Simulation summary

Crystal  Symmetry  Case  Functional  Remark  Formation energy E_f [eV]
Ti4MgO8  I-4m2  Ti_i× center, 26-atom cell, from the pure elements  SevenNet-l3i5 (machine-learned potential)  -  -1.06
Pd4Sr3Sb4  Pmmm  Sr_i× center, 33-atom cell, from the pure elements  r2SCAN+SOC  doubtful: it includes the strain energy of another functional's geometry  0.99
ordered Sn0.5Si3.5C  Cm  Li_i× center, 30-atom cell, from the pure elements  rMS-RPBEl  doubtful: it includes the strain energy of another functional's geometry  0.43
Sn3Ge3Si  P1  V_Ge× center (site 1 of 6), 42-atom cell, from the pure elements  PBEsol  -  1.55
β-PtO2  Pnnm  neutral H interstitial, 24-atom cell, O-rich  LDA  doubtful: it includes the strain energy of another functional's geometry  -0.83
Ge7Si4C  Cm  H_i× center, 36-atom cell, from the pure elements  r2SCAN  -  -0.63
Co2SrGeP  I4mm  P_Co× center, 25-atom cell, from the pure elements  HSE06  doubtful: it includes the strain energy of another functional's geometry  1.64
Cu2AgY5  I4/mcm  Cu_Y× center (12-fold site), 32-atom cell, from the pure elements  HSE06  doubtful: it includes the strain energy of another functional's geometry  0.63
Co12MoNb2Ta  I4mm  Ta_Co× center (site 1 of 4), 32-atom cell, from the pure elements  PBEsol  -  1.24
Sn2GaY6  P-62m  V_Sn× center, 27-atom cell, from the pure elements  r2SCAN  -  3.28
Pb5CdSe3Te3  P1  neutral Se-on-Te antisite (next to 1 Cd and 5 Pb), 24-atom cell, from the pure elements  AM05  doubtful: it includes the strain energy of another functional's geometry  -0.30
AlIrRuMo5  Pmm2  V_Ir× center, 32-atom cell, from the pure elements  rev-vdW-DF2  doubtful: it includes the strain energy of another functional's geometry  3.71
Ba3MgLa3Se8  R-3m  neutral Se vacancy (6-fold site), 30-atom cell, from the pure elements  PBEsol  -  4.78
ordered In0.8Al0.2P0.4Sb0.6  P1  V_P× center (next to 4 In), 30-atom cell, from the pure elements  SOGGA11  doubtful: it includes the strain energy of another functional's geometry  1.13
Mo4WTaP6  P1  V_Mo× center (site 2 of 4), 36-atom cell, from the pure elements  r2SCAN  -  2.11
AlGa3In3Sb7  P1  In_i× center, 28-atom cell, from the pure elements  rev-vdW-DF2  doubtful: it includes the strain energy of another functional's geometry  1.57